Computed values

Crystal & System & Theory & Remark & Result \\
\hline
zinc-blende boron arsenide & Zn on the B site & HSE06 & this charge state isn't settled & distance from the Zn atom to its nearest neighbour, As (charge +1) 2.24 Å; displacement of the Zn atom from the lattice site (charge +1) 0.05 Å \\
methyl-functionalized amorphous SiO$_{2}$ (model of SiOCH) with 2.8 Si-CH$_{3}$/nm² and 1.4 OH/nm² & reaction BuCCH → C6H9* + H* (by C-H scission, opening one of the surface's Si-O bonds; BuCCH = 1-hexyne), 1.45 nm² cell, gas at 10 Pa & transition-state theory on HSE06-D3(BJ)//r2SCAN+rVV10 & r2SCAN+rVV10 missed its lab check on sticking probabilities; one patch of a glass that a learned potential made; the product can fall back, so it assumes a further step that takes 1 s; the slab may have a lower form; with estimated vibrations & log10 of the net rate per site in s⁻¹, ignoring competing reactions (150 °C) -20.3; log10 of the net rate per site in s⁻¹, ignoring competing reactions (250 °C) -16.7; log10 of the net rate per site in s⁻¹, ignoring competing reactions (350 °C) -14.1; log10 of the net rate per site in s⁻¹, ignoring competing reactions (450 °C) -12.6 \\
dissociative electron capture by gaseous VCl$_{3}$I to give VCl$_{2}$I⁻ and atomic chlorine & - & CCSD(T)//ωB97X-D3(BJ) & not checked against measurements; a large triples correction & thermochemical threshold energy at 0 K 0.26 eV \\
tetragonal (P42/nmc) Hf0.5Zr0.5O2 with Al on 12.5% of the cation sites and compensating vacancies on 3.12% of the O sites & clamped to the polar phase's (111) plane at -2% biaxial strain, in its own lowest orientation, one quasi-random Hf14Zr14Al4O62 cell & PBEsol & not checked against measurements; the tetragonal cell is distorted, and is tetragonal only on average & mean optical permittivity 5.09 \\
Si at the coincidence interface of Mo(110) with Ta-terminated WC-type TaN(0001) & one solute atom per 1.05 nm², matched at 15:14 surface cells, rotated by 0.4°, TaN strained by 1.4% and -0.7% & PBEsol & not checked against measurements; an idealized interface, with no sites tried inside the TaN & segregation energy from a substitutional site in bulk Mo (negative if bound) (most stable site) -0.35 eV \\
Al(CH$_{3}$)$_{3}$Br_ads on molybdenum (111) & - & r2SCAN+rVV10//rev-vdW-DF2 & the same calculation in rev-vdW-DF2 missed its lab check; some starts fell apart, so it may be short-lived & formation energy (against Al(s), HBr(g), CH4(g) and H2(g)) -1.72 eV \\
amorphous HfO2 on amorphous InGa3Zn2O8 & Ga atom (bonded to 4 O at 1.79 to 1.85 Å; 3.1 Å from the defect's centre; 2.1 Å into the amorphous InGa3Zn2O8 from the interface) at C on O's site with added H (charge +3; 0.7 Å into the amorphous InGa3Zn2O8 from the interface) in a stack & r2SCAN ΔSCF on HSE06 geometries & atoms' shifts narrowly missed their lab check; one small model of the interface; includes a wider rearrangement of the stack; atoms move off their sites; a lower structure may be missing & core-level Ga 2p binding-energy shift (relative to the same atom without the defect) 0.73 eV \\
H-terminated Si(111) with one H per top-layer Si atom & etch step (*Si)3SiH + HCl(g) → (*Si)2SiHCl + *SiH (HCl breaking the Si-Si back bond), 1.15 nm² cell & transition-state theory on RPBE//r2SCAN+rVV10 & r2SCAN+rVV10 missed its lab check on barriers & log10 of the rate of crossing the barrier in s⁻¹ (from the gas at 1 Torr, per free site, 25 °C) -31.0; log10 of the rate of crossing the barrier in s⁻¹ (from the gas at 1 Torr, per free site, 250 °C) -16.3; log10 of the rate of crossing the barrier in s⁻¹ (from the gas at 1 Torr, per free site, 600 °C) -8.4 \\
AlH(CH$_{3}$)$_{2}$I* + ScI$_{2}$* -> AlH(CH$_{3}$)I* + Sc(CH$_{3}$)I$_{2}$* on Al/Sc-terminated Al$_{3}$Sc (111) & - & RPBE//rev-vdW-DF2 & close to its periodic image, so may depend on the cell's size; only an estimate, as no saddle converged & activation barrier from the separately adsorbed reactants 0.50 eV \\
the reaction CH3OH* → CH2OH* + H* on Ru(0001) precovered with 1.3 (EtCp) per nm² & 1.59 nm² cell & optB88-vdW//rev-vdW-DF2 & not checked against measurements & reaction energy (each species adsorbed separately) -0.07 eV \\
O vacancy in the vicinity of the a-In$_{3}$GaZn$_{2}$O$_{8}$/a-HfO$_{2}$ interface & 2.9 Å into the amorphous In3GaZn2O8 from interface 1, at a site bonded to 2 Ga + 2 In & HISS & one site in one model; shallow levels aren't counted; includes a wider rearrangement of the stack; a lower structure may be missing & stable charge with the Fermi level at the VBM of amorphous In3GaZn2O8 2 e; stable charge with the Fermi level at the CBM of amorphous In3GaZn2O8 0.00 e \\
a-InGaZnO (In:Ga:Zn = 2:1:2) & O atom (bonded to 1 In, 1 Ga and 2 Zn; 2.94 Å from the defect) at an O vacancy (charge 0; the missing O was bonded to 2 In, 1 Ga and 1 Zn; nearest metals Zn at 1.5 Å, In at 1.9 Å, Ga at 2.5 Å, In at 2.6 Å and Zn at 3.1 Å) & HSE06 on r2SCAN geometries & such values missed their lab check; a learned potential made the glass & quadrupole coupling C_Q of ¹⁷O -1.57 MHz \\
a 4-atom Cu cluster on Si0.5Ge0.5(100)-(2×1), with one H on each dimer atom & lowest form found, unreacted with the surface & r2SCAN+rVV10 & this method missed its lab check; rests on an intact structure that is metastable against reacting with the surface; the flat form isn't level & energy per atom relative to the bulk metal 1.40 eV; binding energy per atom against free atoms (positive if bound) 2.74 eV; energy to split into adsorbed clusters of 2 and 2 atoms 0.79 eV \\
F_O in amorphous In-Ga-Zn-O (In:Ga:Zn = 2:1:3) & at an O site originally bonded to Ga at 1.86 Å, Zn at 1.99 Å, Zn at 2.07 Å, In at 2.24 Å & HSE06 & a learned potential made the glass; not checked against measurements; one site in one model & transition level below conduction band (+1/-1) -0.61 eV \\
reaction AlH(N(CH3)2)2* → AlH(N(CH3)2)* + N(CH3)2* on Al/Ni-terminated NiAl(110) & - & harmonic transition-state theory on rev-vdW-DF2 & this method missed its lab check on barriers & log10 of the forward rate constant in s⁻¹ (200 °C) 1.8; log10 of the forward rate constant in s⁻¹ (300 °C) 3.9; log10 of the forward rate constant in s⁻¹ (400 °C) 5.4; log10 of the backward rate constant in s⁻¹ (300 °C, per site at unit coverages) 9.3; log10 of the reaction probability per collision from the gas (300 °C) 0.0 \\
Hf$_{2}$Si$_{2}$O$_{5}$N$_{2}$ with an amorphous structure & reaction Si-N + HF → Si-F + H-N of one molecule with one Si-N bond, at one 1.78 Å bond picked for a low transition state and for a low product, with the attacked Si bonded to 3 O and 1 N, and the leaving N to 3 Si at angles of 116° and 120° to the bond, before the molecule comes & r2SCAN+rVV10 & a learned potential made the glass & Bader charge of the attacked Si 3.21 e; Bader charge of the leaving N -2.30 e \\